Simulation summary

| Formula | Space group | Case | Method | Remark | Result |
|---|---|---|---|---|---|
| Ga3In2P2Sb3 | I-4m2 | - | DFT (PBEsol) | - | E_form -0.12 eV atom⁻¹ |
| CsY2TlTe4 | P-6m2 | (0001)-plane biaxial strain: +1.2% | TASK | - | calculated band gap 2.27 eV |
| Ba3Ag2P4 | C2/m | - | WC | doubtful: it includes the strain energy of another functional's geometry | E_form -0.76 eV atom⁻¹ |
| ZrTiSe2H2Br2 | R3m | (0001)-plane biaxial strain: -1.5% | GW (G₀W₀@r2SCAN) | - | calculated band gap 2.39 eV |